Crystal  Space group  Case  Theory  Remark  Result
Hf$_{5}$GaSn$_{3}$  P6$_{3}$/mcm, No. 193  -  SCAN  -  density of states within about 0.4 eV of the Fermi level 0.530 states/eV per atom
LiFe$_{6}$P$_{4}$  P$\bar{6}$m2, No. 187  -  DFT-PBE  -  density of states within about 0.4 eV of the Fermi level 0.897 states/eV per atom; spin polarisation near the Fermi level -41.58 %; largest spin moment on one atom 1.494 μB
CoNi$_{3}$Si$_{8}$  Pm$\bar{3}$m, No. 221  ε$_{biax}$ = -0.8% in the (110) plane  DFT-PBEsol  doubtful  density of states within about 0.4 eV of the Fermi level 0.165 states/eV per atom
LiAgC$_{12}$  P6/mmm, No. 191  -  DFT-PBE  -  density of states within about 0.4 eV of the Fermi level 0.183 states/eV per atom; elastic constant C11 604.1 GPa; elastic constant C12 99.12 GPa; elastic constant C13 -0.58 GPa; elastic constant C33 4.32 GPa; elastic constant C44 -0.09 GPa
Ba$_{2}$Mn$_{2}$Bi$_{2}$O  P6$_{3}$/mmc, No. 194  -  DFT-PBEsol  not the ground state  density of states within about 0.4 eV of the Fermi level 0.406 states/eV per atom; spin polarisation near the Fermi level -27.17 %; largest spin moment on one atom 3.505 μB
MnRhSi  Pnma, No. 62  -  DFT-PBE  -  density of states within about 0.4 eV of the Fermi level 0.539 states/eV per atom; spin polarisation near the Fermi level -27.60 %; largest spin moment on one atom 3.368 μB
Ir$_{3}$VO$_{8}$  Cmmm, No. 65  -  DFT-PBEsol  -  density of states within about 0.4 eV of the Fermi level 0.467 states/eV per atom; spin polarisation near the Fermi level 18.95 %; largest spin moment on one atom 0.728 μB
MgMn$_{2}$S$_{4}$  Fd$\bar{3}$m, No. 227  -  DFT-PBEsol  -  density of states within about 0.4 eV of the Fermi level 0.628 states/eV per atom; spin polarisation near the Fermi level -81.41 %; largest spin moment on one atom 1.979 μB